compound; symmetry; theory; density [g/cm³]; energy relative to competing phases [meV atom⁻¹]
Mg2Ga2S5; P-3m1; rev-vdW-DF2; 3.17; 5